Calculations on the (100) surface plane of tetragonal Ag2GaBS4 in I-4, no. 82 (5.5 Å film) with PBEsol yield an electron affinity of 4.11 eV.
With r²SCAN, we obtain for the neutral V_Al defect (site 2 of 3) in tetragonal Zr2NiAl8 in P4/mmm, no. 123 (33-atom cell, from the pure elements) a formation energy of 1.30 eV.
With r²SCAN, we obtain for the (001) surface plane of monoclinic RbHgSbSe3 in P2_1/c, no. 14 (4.2 Å film) an electron affinity of 3.53 eV.
With r²SCAN, we obtain for tetragonal Ta3Mo2 in I4/mmm, no. 139 a volume of 16.9 Å³ per atom.
Calculations on the neutral V_Ca defect (site 2 of 3) in tetragonal Ca5Pd4Au in P4/mmm, no. 123 (40-atom cell, from the pure elements) with r²SCAN yield a formation energy of 2.63 eV.
Calculations on the (0001) surface plane of rhombohedral Pt3AuSb8 in R-3, no. 148 (7.5 Å film) with PET-OMat-S (machine-learned potential) yield a surface energy of 0.96 J/m².
Calculations on orthorhombic Pt4AlGa in Pmc2_1, no. 26 with SevenNet-l3i5 (machine-learned potential) yield an elastic Debye temperature of 211.1 K.
Calculations on monoclinic Ge2SbPTe6 in Pm, no. 6 with rev-vdW-DF2 yield a formation energy of 0.00 eV per atom.
Calculations on the Cd_Cu defect in tetragonal La2AuCu2 in P4/mbm, no. 127 (1 in 12) with TM yield a density of states within about 0.4 eV of the Fermi level of 0.842 states/eV per atom.
With r²SCAN, we obtain for the neutral Zn_Te defect in orthorhombic Zn4Se3Te in Amm2, no. 38 (32-atom cell) a net spin moment of the cell of 2 μB and a largest spin moment on one atom of 0.230 μB.
With HSE06+D3, we obtain for a freestanding sheet of rhombohedral AlCl3 in R-3, no. 148 (1 layer) a theoretical band gap of 7.15 eV.
Calculations on a neutral Mg vacancy (next to 12 Mg) in Mg14SiSb in P-6m2 (32-atom cell) with r²SCAN+rVV10 yield a density of states within about 0.4 eV of the Fermi level of 0.363 states/eV per atom.
With r²SCAN+D3(BJ), we obtain for trigonal Hf2TiSe6 in P-31m, no. 162 a theoretical band gap of 0.33 eV.
Calculations on the (110) surface plane of orthorhombic BaYAgSe3 in Cmcm, no. 63 (8.1 Å film) with r²SCAN yield an electron affinity of 2.75 eV.
With r²SCAN, we obtain for the neutral V_Ca defect (next to 10 Ca and 2 Y) in tetragonal Ca8Y in I4/mmm, no. 139 (27-atom cell, Ca-rich) a formation energy of 1.45 eV.
Calculations on Au substituting for Al in AlN in F-43m (1 in 16) with r²SCAN+rVV10 yield a substitution energy of 8.35 eV.